BaLi4Se3 (Cmcm) by MACE-MPA-0 (machine-learned potential) -> ΔHf -1.44 eV per atom
MnFeCo20Cu2 (Amm2) by HSE (remark: doubtful: it includes the strain energy of another functional's geometry) -> ΔHf 0.07 eV per atom
LaTlS2 (Imma) by GGA-PBEsol -> ΔHf -1.41 eV per atom
C6H8Tl2O4 (P-1) by HSE06+D3(BJ) (remark: doubtful: it includes the strain energy of another functional's geometry) -> ΔHf -0.31 eV per atom
KNaNb2Se6 (Cmm2) by WC (remark: doubtful: it includes the strain energy of another functional's geometry) -> ΔHf -0.82 eV per atom
Sr8Ir4CoCu3 (R3m) by rVV10 (remark: doubtful: it includes the strain energy of another functional's geometry) -> ΔHf -0.18 eV per atom
Ta4SiC2P (P-6m2) by RPA@r2SCAN -> ΔHf -0.72 eV per atom
Ba2InMnO5 (Ima2) by PBE+U -> ΔHf -2.47 eV per atom
V3WCN2 (Imm2) by revTPSS (remark: doubtful: it includes the strain energy of another functional's geometry) -> ΔHf -0.69 eV per atom
HgBiP (R3m) by GGA-PBEsol -> ΔHf 0.15 eV per atom
Ba2SrCaP2O (Cmcm) by TPSS (remark: doubtful: it includes the strain energy of another functional's geometry) -> ΔHf -1.72 eV per atom
Ni3PdInBi (P-6m2) by r²SCAN -> ΔHf 0.10 eV per atom